PbSi3C2Ge2 (space group Cm), at 1.5 GPa by DFT-LDA → electronic DOS in a window of about ±0.2 eV centered on the Fermi energy 0.258 states/eV per atom
C₄H₈N₂O₂Se (space group P1̄, no. 2) by PBEsol+D3(BJ) → calculated bandgap 2.4 eV
SnPt₁₄Mn (space group P4/mmm, no. 123) by DFT (r2SCAN) (remark: doubtful: the k-mesh, or the interpolation on it, may be too coarse) → a-axis length 5.569 angstrom, c 7.981 angstrom
AuNa₂K₃O₂Te (space group P4̄m2, no. 115), biaxially strained by -1% in the (001) plane by HLE17 → average electron effective mass 0.67 m_e
Rb₄ZnCdSiSn (space group Cm, no. 8) by MACE-MPA-0 (machine-learned potential) → volume per atom 39 A^3/atom
HfSn₂SiO₆ (space group R3, no. 146) by MACE-MPA-0 (machine-learned potential) (remark: doubtful: it includes the strain energy of another functional's geometry) → formation energy from the elements -2.5 eV atom⁻¹
In₃LaY₄O₁₂ (space group P1̄, no. 2) by DFT (PBEsol) → formation energy from the elements -2.8 eV atom⁻¹
Pt₄NbSe₈Te₂ (space group P3m1, no. 156), biaxially strained by +0.8% in the (0001) plane by rVV10 → electronic DOS in a window of about ±0.4 eV centered on the Fermi energy 0.401 states/eV per atom, ΔE vs. the undeformed cell 1.295 meV atom⁻¹, half-trace of the in-plane stress tensor (compression negative) 1.023 GPa
SrCuO2 (space group Cmcm), +1% uniaxial strain along [010] by DFT-LDA → electronic DOS in a window of about ±0.2 eV centered on the Fermi energy 0.762 states/eV per atom, largest atomic spin magnetic moment 0.001 Bohr magnetons
TiCa₄N₄ (space group P1̄, no. 2), -3% uniaxial strain parallel to [001] by PBEsol+DMFT → calculated bandgap 2.7 eV
Sn₆N₆TeS₂ (space group P3̄1m, no. 162) by mBEEF → electronic DOS in a window of about ±0.4 eV centered on the Fermi energy 0.213 states/eV per atom
Al₆Ru₂Mo (space group Fmmm, no. 69), biaxially strained by +1% in the (001) plane by SevenNet-l3i5 (machine-learned potential) → ΔE vs. the undeformed cell 1.651 meV atom⁻¹, half-trace of the in-plane stress tensor (compression negative) 1.852 GPa